First-principles data

Within r2SCAN+rVV10, amorphous Ge23As18Sb18Se41 (remark: a learned potential made the glass; this method failed its lab check; its conductivities tend to be low) is found to have a Allen-Feldman thermal conductivity (100 K) of 0.140 W/(m K), a Allen-Feldman thermal conductivity (150 K) of 0.149 W/(m K), a Allen-Feldman thermal conductivity (200 K) of 0.153 W/(m K), a Allen-Feldman thermal conductivity (250 K) of 0.154 W/(m K), a Allen-Feldman thermal conductivity (400 K) of 0.156 W/(m K) and a Allen-Feldman thermal conductivity (500 K) of 0.157 W/(m K).